At the SCAN level, B2 PdCu shows a mean magnitude of the group velocity on the Fermi surface of 4.010 10⁵ m/s, a G_VRH of 54.04 GPa, an E_VRH of 147.4 GPa, an elastic stiffness c11 of 210.2 GPa, an elastic stiffness c12 of 165.9 GPa and an elastic stiffness c44 of 96.67 GPa.

According to rev-vdW-DF2, PbBeSTe in #160 has a mean magnitude of the group velocity on the Fermi surface of 11.29 10⁵ m/s.

According to DFT (PBE), ordered Ta0.5Nb0.5N in #123 has a mean magnitude of the group velocity on the Fermi surface of 8.207 10⁵ m/s.

According to revPBE, AlCuCo2 in #47 (on the lattice of Ta2CuAl) (remark: doubtful) has a mean magnitude of the group velocity on the Fermi surface of 2.438 10⁵ m/s.